{"compound": "a Si vacancy near the interface of Al2O3 on 4H-SiC(0001)", "system": "0.8 Å into the 4H-SiC from interface 1, the Si face, (0001), of 4H-SiC against Al2O3, at a site bonded to 3 C + 1 O", "method": "TASK", "remark": "one site in one model; a metastable level in HSE06; the defect moves or rebonds away from this site; not converged with the cell's size; the same calculation in HSE06 missed its lab check", "transition level above valence band of 4H-SiC (-3/-4) [eV]": 1.09}
{"compound": "a Si vacancy near the interface of SiO2 on the polar faces of 4H-SiC (model 3)", "system": "0.6 Å into the 4H-SiC from interface 1, the Si face, (0001), of 4H-SiC against SiO2, at a site bonded to 3 C + 1 O", "method": "r²SCAN", "remark": "one site in one model; one charge is only metastable; includes a wider rearrangement of the stack; the same calculation in HSE06 missed its lab check", "transition level above valence band of 4H-SiC (-3/-4) [eV]": 3.12}